## titanium(III) nitride (Fm-3m, no. 225), K dissolved, element-rich limits at μ_i = μ_i(pure element) or where a vacancy formation energy reaches zero, other compounds neglected
PBEsol on r2SCAN geometries results
remark: the same calculation in r2SCAN missed its lab check
equilibrium activation energy Q for diffusion via Ti vacancies in the Ti-rich limit, measured from its lowest-energy site: 6.26 eV
equilibrium activation energy for diffusion by the Ti vacancy mechanism, relative to its most stable site (N-rich limit): 3.72 eV

## TiSi2 (Cmcm), dissolved Mn, rich limits set by the pure elements or spontaneous vacancies, ignoring other compounds
optB86b-vdW on r2SCAN geometries results
remark: the same calculation in r2SCAN missed its lab check; this route is in doubt
equilibrium activation energy Q for diffusion via Ti vacancies in the Ti-rich limit, measured from its lowest-energy site: 9.26 eV
equilibrium activation energy for diffusion by the Ti vacancy mechanism, relative to its most stable site (Si-rich limit): 5.32 eV